Simulation summary

crystal & symmetry & functional & remark & result \\
\hline
Tl3HoSb2S6 & C2/m & r2SCAN+rVV10 & 4f levels left out & energy above the convex hull 26 meV atom⁻¹; D_calc 6.59 g cm⁻³; ΔE_f with SOC -0.799 eV/atom \\
BiTaW2O10 & Amm2 & r²SCAN & - & absolute value of eQV_zz/h at the tantalum nucleus 2263 MHz; highest nuclear quadrupole resonance frequency of tantalum 468 MHz; electric field gradient V_zz at W 41.6 ×10²¹ V/m²; W-site field-gradient asymmetry parameter 0.40 \\
Na2PdF5 & No. 12 & r²SCAN & - & V/N 15 A^3/atom \\
Pd7Bi2 & P42/mnm & r²SCAN & - & electric field gradient V_zz at Bi 4.62 ×10²¹ V/m²; Bi-site field-gradient asymmetry parameter 0.29; absolute value of eQV_zz/h at the bismuth nucleus 47.1 MHz; highest nuclear quadrupole resonance frequency of bismuth 7.80 MHz \\